Computed values

Crystal, Case, Functional, Hf–O interatomic distance [Å], Central atom–ligand distance d(Hf–H) [Å], ∠H–Hf–H [deg], θ_H-Hf-O [deg]
gaseous Hf(O)H2⁻, "doublet, anion of: dihydridooxohafnium", ωB97X-D3(BJ), 1.776, 1.954, 111, 109